Formula  Space group  Method  Density of states within about 0.4 eV of the Fermi level [states/eV per atom]
PbSiGe2  No. 1  GGA-PBE  0.142